r2SCAN+rVV10 with HSE06 band edges predicts that an orthorhombic NdBO₃(100)/orthorhombic LiB₃O₅(210) stack (remark: 4f levels left out) has a valence band offset (NdBO₃ relative to LiB₃O₅) of 0.915 eV and a conduction band offset (NdBO₃ relative to LiB₃O₅) of -1.08 eV.
r2SCAN+rVV10 with HSE06 band edges gives a trigonal CaI₂(0001)/orthorhombic Ca₃SiO(110) stack a valence band offset (CaI₂ relative to Ca₃SiO) of -3.89 eV and a conduction band offset (CaI₂ relative to Ca₃SiO) of -0.168 eV.
r2SCAN+rVV10 with HSE06 band edges predicts that a SiO₂(110) [I-42d]/tetragonal BaTe₃(001) stack has a valence band offset (SiO₂ relative to BaTe₃) of -3.51 eV and a conduction band offset (SiO₂ relative to BaTe₃) of 2.94 eV.
r2SCAN+rVV10 with HSE06 band edges predicts that a monoclinic Ag₂SiS₃(001)/cubic CaS(100) stack has a valence band offset (Ag₂SiS₃ relative to CaS) of 0.683 eV and a conduction band offset (Ag₂SiS₃ relative to CaS) of -0.205 eV.
r2SCAN+rVV10 with HSE06 band edges predicts that a cubic Cu₃TaSe₄(110)/orthorhombic Bi₂MoO₆(100) stack has a valence band offset (Cu₃TaSe₄ relative to Bi₂MoO₆) of 2.04 eV and a conduction band offset (Cu₃TaSe₄ relative to Bi₂MoO₆) of 1.39 eV.
r2SCAN+rVV10 with HSE06 band edges predicts that I4/mmm Rb2CaH4(001) on Fd-3m Si(100) has a valence band offset (Rb₂CaH₄ relative to Si) of -1.57 eV and a conduction band offset (Rb₂CaH₄ relative to Si) of 1.74 eV.
r2SCAN+rVV10 with HSE06 band edges predicts that a cubic CsBr(110)/cubic InAs(110) stack, fit 2 has a valence band offset (CsBr relative to InAs) of -2.29 eV and a conduction band offset (CsBr relative to InAs) of 2.99 eV.
r2SCAN+rVV10 with HSE06 band edges predicts that P63/mmc BaAgSb(0001) on C2/c Ta2O5(100) has a valence band offset (BaAgSb relative to Ta₂O₅) of 4.93 eV and a conduction band offset (BaAgSb relative to Ta₂O₅) of 0.603 eV.
r2SCAN+rVV10 with HSE06 band edges predicts that a tetragonal XeF₂(101)/cubic InP(110) stack has a valence band offset (XeF₂ relative to InP) of -1.92 eV and a conduction band offset (XeF₂ relative to InP) of 0.573 eV.
r2SCAN+rVV10 with HSE06 band edges gives a tetragonal WO₃(001)/orthorhombic Sb₂S₃(100) stack a valence band offset (WO₃ relative to Sb₂S₃) of -2.15 eV and a conduction band offset (WO₃ relative to Sb₂S₃) of -2.27 eV.
r2SCAN+rVV10 with HSE06 band edges gives Pnma LaScO3(100) on Fd-3m Si(100), fit 3 a valence band offset (LaScO₃ relative to Si) of -3.52 eV and a conduction band offset (LaScO₃ relative to Si) of 1.20 eV. In experiments on the interface of Si with LaScO3 (amorphous), the valence band offset is 2.5 eV (Si's edge is the higher, film, internal photoemission and photoconductivity) and the conduction band offset is 2 eV (LaScO3's edge is the higher, film, internal photoemission and photoconductivity).
r2SCAN+rVV10 with HSE06 band edges gives P3121 Te(10-10) on P42/mnm TiO2(110), fit 2 a valence band offset (Te relative to TiO₂) of 2.85 eV and a conduction band offset (Te relative to TiO₂) of -0.111 eV.
r2SCAN+rVV10 with HSE06 band edges gives an orthorhombic SiS₂(010)/hexagonal WSe₂(0001) stack a valence band offset (SiS₂ relative to WSe₂) of -1.83 eV and a conduction band offset (SiS₂ relative to WSe₂) of 0.629 eV.
r2SCAN+rVV10 with HSE06 band edges predicts that F-43m GaN(111)A on P63/mmc InGaO3(0001), fit 2 has a valence band offset (GaN relative to InGaO₃) of 0.349 eV and a conduction band offset (GaN relative to InGaO₃) of 0.0555 eV.
r2SCAN+rVV10 with HSE06 band edges gives Fm-3m PbF2(110) on Fm-3m SrF2(110), fit 2 a valence band offset (PbF₂ relative to SrF₂) of 2.37 eV and a conduction band offset (PbF₂ relative to SrF₂) of -1.27 eV.
r2SCAN+rVV10 with HSE06 band edges predicts that a trigonal CaI₂(0001)/tetragonal La₂O₂Te(101) stack has a valence band offset (CaI₂ relative to La₂O₂Te) of -3.64 eV and a conduction band offset (CaI₂ relative to La₂O₂Te) of -1.98 eV.
r2SCAN+rVV10 with HSE06 band edges predicts that R-3 CaSnO3(01-12) on I-42d CuGaSe2(101) has a valence band offset (CaSnO₃ relative to CuGaSe₂) of -3.01 eV and a conduction band offset (CaSnO₃ relative to CuGaSe₂) of 0.428 eV.
r2SCAN+rVV10 with HSE06 band edges gives a cubic CaF₂(111)/tetragonal Ga₂Te₅(100) stack a valence band offset (CaF₂ relative to Ga₂Te₅) of -3.54 eV and a conduction band offset (CaF₂ relative to Ga₂Te₅) of 4.46 eV.
r2SCAN+rVV10 with HSE06 band edges gives a rhombohedral B(10-11)/cubic SrO(100) stack a valence band offset (B relative to SrO) of 4.04 eV and a conduction band offset (B relative to SrO) of 1.32 eV.
r2SCAN+rVV10 with HSE06 band edges gives a trigonal Nd₂O₂S(01-11)/tetragonal AlGaAs₂(100) [zincblende (110)] stack (remark: 4f levels left out) a valence band offset (Nd₂O₂S relative to AlGaAs₂) of -1.30 eV and a conduction band offset (Nd₂O₂S relative to AlGaAs₂) of 0.846 eV.
r2SCAN+rVV10 with HSE06 band edges gives a trigonal Se(10-10)/cubic SrZrO₃(100) stack a valence band offset (Se relative to SrZrO₃) of 1.70 eV and a conduction band offset (Se relative to SrZrO₃) of -1.57 eV.
r2SCAN+rVV10 with HSE06 band edges predicts that a tetragonal SrHBr(001)/rhombohedral InSe(0001) stack has a valence band offset (SrHBr relative to InSe) of -1.46 eV and a conduction band offset (SrHBr relative to InSe) of 2.19 eV.
r2SCAN+rVV10 with HSE06 band edges predicts that a cubic AlP(100)/rhombohedral KLaO₂(10-14) stack, fit 2 has a valence band offset (AlP relative to KLaO₂) of 2.45 eV and a conduction band offset (AlP relative to KLaO₂) of -0.411 eV.
r2SCAN+rVV10 with HSE06 band edges predicts that a rhombohedral PrAlO₃(11-20)/rhombohedral RbHoO₂(10-14) stack (remark: 4f levels left out) has a valence band offset (PrAlO₃ relative to RbHoO₂) of -0.863 eV and a conduction band offset (PrAlO₃ relative to RbHoO₂) of -0.483 eV.
r2SCAN+rVV10 with HSE06 band edges predicts that R-3m LiCoO2(10-14) on Pm-3m SrTiO3(100) has a valence band offset (LiCoO₂ relative to SrTiO₃) of 0.685 eV and a conduction band offset (LiCoO₂ relative to SrTiO₃) of 1.60 eV.
r2SCAN+rVV10 with HSE06 band edges gives a tetragonal Pb₂ZrTiO₆(110) [perovskite (100)]/trigonal CaMg₂Bi₂(0001) stack a valence band offset (Pb₂ZrTiO₆ relative to CaMg₂Bi₂) of -3.50 eV.
r2SCAN+rVV10 with HSE06 band edges gives a cubic LiCl(100)/tetragonal BaSrTi₂O₆(110) [perovskite (100)] stack a valence band offset (LiCl relative to BaSrTi₂O₆) of -0.455 eV and a conduction band offset (LiCl relative to BaSrTi₂O₆) of 4.13 eV.
r2SCAN+rVV10 with HSE06 band edges predicts that F-43m GaP(110) on Fdd2 Au2O3(010), fit 3 has a valence band offset (GaP relative to Au₂O₃) of 0.674 eV and a conduction band offset (GaP relative to Au₂O₃) of 0.386 eV.
r2SCAN+rVV10 with HSE06 band edges gives a hexagonal NaO(10-10)/cubic SrO(100) stack a valence band offset (NaO relative to SrO) of 0.00914 eV and a conduction band offset (NaO relative to SrO) of -0.789 eV.
r2SCAN+rVV10 with HSE06 band edges gives a rhombohedral NaYS₂(0001)/tetragonal LuVO₄(100) stack a valence band offset (NaYS₂ relative to LuVO₄) of 3.47 eV and a conduction band offset (NaYS₂ relative to LuVO₄) of 2.23 eV.
r2SCAN+rVV10 with HSE06 band edges predicts that a cubic ZnTe(110)/orthorhombic BaSiO₃(001) stack has a valence band offset (ZnTe relative to BaSiO₃) of 2.87 eV and a conduction band offset (ZnTe relative to BaSiO₃) of -1.56 eV.
r2SCAN+rVV10 with HSE06 band edges predicts that a tetragonal RbN₃(112)/TiO₂(100) [P4₂/mnm] stack has a valence band offset (RbN₃ relative to TiO₂) of 0.710 eV and a conduction band offset (RbN₃ relative to TiO₂) of 2.89 eV.